DFT results

Compound	Space group	Case	Theory	Remark	Formation energy [eV]
V3SnO8	No. 3	neutral O vacancy defect (site 3 of 4), 24-atom supercell, referenced to the pure elements	BLYP	doubtful: it includes the strain energy of another functional's geometry	4.35
Sn2GeS3Se3	P3m1	neutral S-on-Ge antisite, 36-atom cell, from the pure elements	MS-PBEl	doubtful: it includes the strain energy of another functional's geometry	2.07